Calculated properties

Within DFT-HSE06, a neutral Ba-on-Ca antisite in BaCa in R-3m (32-atom cell, Ca-rich) (remark: doubtful: it includes the strain energy of another functional's geometry) is found to have a defect formation energy of -0.24 eV.
Within BEEF-vdW, a (100) slab of Ag2CuSnTe4 (silver copper tin telluride) in I-42m (thickness t = 6.1 Å) is found to have a work function of 5.18 eV.
the Cl1 O1 Pu1(100) surface in P4/nmm (thickness t = 3.9 Å) was studied in DFT-PBEsol, where its largest spin moment on one atom equals 4.157 μB.
Within PET-OMat-S (machine-learned potential), v_In (q = 0) (next to 1 N and 3 P) in Al2 In4 N3 P3 in Cm (36 atoms per supercell, pure elements as reference) is found to have a defect formation energy of 2.36 eV.
Within LAK, Zr4GaB (zirconium gallium boride) in P4/mcc is found to have a theoretical band gap of 0.00 eV.
Ti substituting for Mo in MoP2 in Cmc21 (1 in 12) was studied in r2SCAN+SOC, where its density of states within about 0.4 eV of the Fermi level equals 0.210 states/eV per atom.
Within DFT (LDA), AgPbAsS3 in P21/c (remark: doubtful: it includes the strain energy of another functional's geometry) is found to have an energy of formation of -0.30 eV/atom.
Within MACE-MPA-0 (machine-learned potential), Al2 As1 In2 P1 Sb2 in Cmm2 is found to have a longitudinal speed of sound in a polycrystal of 4.373 km/s, a transverse speed of sound in a polycrystal of 2.292 km/s and an elastic Debye temperature of 249.9 K.
Within DFT-PBEsol, a (001) slab of Mn-Zn compound Mn2Zn5 in C2/c (thickness t = 10.2 Å) (remark: not the ground state) is found to have a surface energy of 1.66 J/m2.
Pb_Fe in L12 Fe3Ga (sublattice concentration 1/24) was studied in DFT-PBEsol, where its lattice constant a equals 3.636 Å, its mean distance from the doped site to its 12 nearest neighbours equals 2.694 Å and its change in volume per atom equals 3.166 %.
Within DFT-PBEsol, a (100) slab of CaInAs (calcium indium arsenide) in P4/nmm (thickness t = 12.5 Å) is found to have a density of states within about 0.2 eV of the Fermi level of 0.300 states/eV per atom.
Within r2SCAN+rVV10+SOC, a 2D form of In1 Sb1 Te3 in Pnma (2-layer) is found to have a mean electron mass of 0.31 m_e.
Within DFT-HSE06, the As1 Bi1 S3(010) surface in Pnma (thickness t = 7.5 Å) is found to have an ionization energy of 5.71 eV.
Within DFT-r2SCAN, a neutral Sb-on-Ga antisite (next to 4 P) in Ga8P5Sb3 in R3 (32-atom cell, from the pure elements) is found to have a defect formation energy of 0.93 eV.
Within DFT-r2SCAN, a neutral Ca vacancy (14-fold site) in Ca3Pt3Cu in Cmcm (42-atom cell, from the pure elements) is found to have a defect formation energy of 3.09 eV.
K2NaRhF6 (potassium sodium rhodium fluoride) in Fm-3m was studied in DFT-HSE06, where its theoretical smallest direct gap equals 4.574 eV.
Within PET-OMat-S (machine-learned potential), v_Si (q = 0) in YbNi2Si2 (ytterbium nickel silicide) in I4/mmm (25 atoms per supercell, pure elements as reference) is found to have a defect formation energy of 2.75 eV.
Within HSE03, the Pt-Ni-Cu-Al compound Pt3NiCuAl7 in Amm2 is found to have a density of states within about 0.4 eV of the Fermi level of 0.297 states/eV per atom.
Within DFT-HSE06, Hg2TeS in P1 (remark: doubtful: it includes the strain energy of another functional's geometry) is found to have an energy of mixing from HgTe and HgS in the P3221 structure of 31.73 meV/atom.
Ir_Ta (6-fold site) in TaN (tantalum nitride) in P-62m (sublattice concentration 1/18) was studied in DFT-r2SCAN, where its lattice constant a equals 5.222 Å, its lattice constant c equals 2.909 Å and its change in volume per atom equals 0.788 %.
C1 N4 Nb8 in P4/mmm was studied in r2SCAN+SOC, where its density of states within about 0.4 eV of the Fermi level equals 0.550 states/eV per atom.
Within DFT-PBEsol, NbPd5Si (niobium palladium silicide) in Cmmm is found to have a density of states within about 0.4 eV of the Fermi level of 0.780 states/eV per atom.
Within DFT-r2SCAN, PbSnRu2O6 (lead tin ruthenium oxide) in R3 is found to have a lattice constant a of 5.480 Å and a lattice constant c of 14.17 Å.
Within DFT-r2SCAN, the (001) surface of BaNiGe in Cmce (3.9 Å film) is found to have a theoretical smallest direct gap of 0.548 eV.
Ga2 S1 Si1 in I-42d was studied in DFT-r2SCAN, where its elastic constant C44 equals 50.46 GPa, its Poisson's ratio (Hill average) equals 0.253, its longitudinal speed of sound in a polycrystal equals 5.620 km/s, its transverse speed of sound in a polycrystal equals 3.233 km/s and its elastic Debye temperature equals 384.5 K.
A (11-20)-oriented film of Ti2O3 (titanium oxide) (≈8-Å-thick layer) was studied in DFT-HSE06, where its ionization energy equals 3.92 eV.
Te_As (site 3 of 4) in As4 Ga6 P1 Sb1 in Pmm2 (sublattice concentration 1/8) was studied in DFT-HSE06 (remark: doubtful: it includes the strain energy of another functional's geometry), where its substitution energy equals 1.25 eV.
Within WC, Cd substituting for Sb in Cu3SbS4 in Pmn21 (1 in 4) is found to have a density of states within about 0.4 eV of the Fermi level of 0.454 states/eV per atom.
the As3 Ga1 In3 P1(010) surface in Cm (thickness t = 10.5 Å) was studied in HSEsol, where its ionization energy equals 5.40 eV.
Within r2SCAN+rVV10, Cd_Al in Al2 B5 N7 in Cm (sublattice concentration 1/6) is found to have a mean distance from the doped site to its 4 nearest neighbours of 2.217 Å and a change in volume per atom of 0.204 %.
Au_Hf in Hf2S (hafnium sulfide) in P6_3/mmc (sublattice concentration 1/16) was studied in DFT-r2SCAN, where its lattice constant a equals 3.372 Å, its lattice constant c equals 11.82 Å, its mean distance from the doped site to its 3 nearest neighbours equals 2.792 Å and its change in volume per atom equals 0.080 %.
Pb_Ge in Ti2TaGe (titanium tantalum germanide) in P4/mmm (sublattice concentration 1/8) was studied in optB88-vdW, where its density of states within about 0.4 eV of the Fermi level equals 0.852 states/eV per atom.